{"formula": "SiH3SiH2 adsorbed on Mo(321) precovered with 1.8 acac per nm²", "case": "1.67 nm² cell, acac: acetylacetonate", "xc": "optB88-vdW//rev-vdW-DF2", "remark": "the same calculation in rev-vdW-DF2 missed its lab check on clean surfaces; an adsorbate has partly split; an adsorbed state may be short-lived; the layer has a lower arrangement that the search missed", "formation energy (against SiH4(g) and H2(g)) [eV]": -2.16}
{"formula": "OH-terminated α-cristobalite SiO2(101), 4.9 single SiOH/nm²", "case": "reaction O-Ga(NMe2)2* + H → O-Ga(NMe2)(NMeCH2)* + H2 (hydrogen abstraction by a radical; following O-H* + Ga(NMe2)3 → O-Ga(NMe2)2* + HNMe2; the grafted Ga is bonded to one O and one OH of the surface), 1.63 nm² surface cell", "xc": "RPBE//r2SCAN+rVV10", "remark": "not checked against measurements; includes a rearrangement after desorption", "desorption energy of the gaseous product [eV]": -0.08}
{"formula": "the gas-phase ligand exchange TiH2Cl2 + BH3 → TiH3Cl + BH2Cl", "xc": "collision-limit rate theory on ωB97M-V//ωB97X-D3(BJ)", "remark": "not checked against measurements; no saddle was found, and the real rate may be far lower; the pair may be trapped as a complex", "log10 of an upper bound on the rate constant in cm³ molecule⁻¹ s⁻¹ (100 °C, high-pressure limit)": -23.4, "log10 of an upper bound on the rate constant in cm³ molecule⁻¹ s⁻¹ (200 °C, high-pressure limit)": -20.2, "log10 of an upper bound on the rate constant in cm³ molecule⁻¹ s⁻¹ (300 °C, high-pressure limit)": -18.2, "log10 of an upper bound on the rate constant in cm³ molecule⁻¹ s⁻¹ (400 °C, high-pressure limit)": -16.8}
{"formula": "reaction of WF6(g) with 3/2 (CH3)3CNH2(g) to form W(s), 9/8 CH3C(CH2)CH3(g), 3/2 HCN(g) and 6 HF(g)", "xc": "CCSD(T) with measured sublimation enthalpies", "reaction enthalpy at 298 K [eV]": 5.52}
{"formula": "Cl adatom adsorbed above the outer Se atomic plane of free-standing monolayer Janus 2H-WSSe", "xc": "rev-vdW-DF2", "remark": "its spin or shape changed in this method; not checked against measurements", "formation energy when neutral (from Cl2 gas) [eV]": 0.26}
{"formula": "monoclinic (P21/c) Hf0.5Zr0.5O2 with Sc on 6.25% of cation sites and Cl on 3.12% of anion sites", "case": "zero external stress, random alloy modelled by one Hf15Zr15Sc2O62Cl2 SQS", "xc": "PBEsol", "remark": "not checked against measurements", "mean optical permittivity": 5.21}
{"formula": "pseudomorphic Si0.5Ge0.5 on Si(001)", "case": "Ge atom (bonded to 1 Si at 2.42 Å and 2 Ge at 2.45 to 2.60 Å; 2.0 Å from the defect's centre; 4.9 Å into the Si0.5Ge0.5 from the interface) at a Si vacancy (charge 0; 3.5 Å into the Si0.5Ge0.5 from the interface) in a stack", "xc": "HSE06", "remark": "one small model of the interface", "intrinsic-atomic-orbital (IAO) charge of Ge (ground state) [e]": -0.04}
{"formula": "N on O's site with added F near the interface of amorphous SiO2 on amorphous InGaZnO4 (model 2)", "case": "1.5 Å into the amorphous InGaZnO4 from interface 1", "xc": "HISS", "remark": "one site in one model; shallow levels aren't counted; the defect moves or rebonds away from this site; includes a wider rearrangement of the stack; a more oxidized form may be more stable; its depth differs with its charge", "stable charge with the Fermi level at the CBM of amorphous InGaZnO4 [e]": -1}